Computed values

MnGeCl4 [Fdd2, no. 43] / r2SCAN+U / formation enthalpy: -1.20 eV atom⁻¹
K2CoF6 [Fm-3m, no. 225] / HSE06 hybrid DFT / formation enthalpy: -2.43 eV atom⁻¹
Ta2MoBC [Cmcm, no. 63] / r2SCAN meta-GGA / formation enthalpy: -0.58 eV atom⁻¹
BaLaTa2N5 [P4/mmm, no. 123] / r2SCAN meta-GGA / formation enthalpy: -1.47 eV atom⁻¹
LuMn5Bi6 [P-3m1, no. 164] / r2SCAN meta-GGA / formation enthalpy: -0.17 eV atom⁻¹
Ba2C2O [P-3m1] / r2SCAN meta-GGA / formation enthalpy: -1.04 eV atom⁻¹
CsK2Ag3Bi2 [R-3m, no. 166] / DFT (PBE) / formation enthalpy: -0.30 eV atom⁻¹
Na7Mn2Cl9F2 [C2/m, no. 12] / r2SCAN+U / formation enthalpy: -2.12 eV atom⁻¹
K4Ti2Ta2O11 [Cm, no. 8] / r2SCAN+U / formation enthalpy: -2.91 eV atom⁻¹
KInTe2 [I-42d, no. 122] / DFT (PBE) / formation enthalpy: -0.67 eV atom⁻¹
Ti2CuSb3 [P-4m2, no. 115] / r2SCAN meta-GGA / formation enthalpy: -0.33 eV atom⁻¹
Hf2TaO6Br [Cmcm, no. 63] / r2SCAN+rVV10 / formation enthalpy: -3.13 eV atom⁻¹
Ba2BeB6O12 [I-42m, no. 121] / r2SCAN meta-GGA / formation enthalpy: -2.70 eV atom⁻¹
Ba3Ho2O6 [Cmcm, no. 63] / HSE06 hybrid DFT / formation enthalpy: -3.01 eV atom⁻¹
Sc2TiFeRu4 [I4_1/amd, no. 141] / r2SCAN meta-GGA / formation enthalpy: -0.45 eV atom⁻¹
Rb2NaAgTe2 [P-4m2, no. 115] / DFT (PBE) / formation enthalpy: -0.81 eV atom⁻¹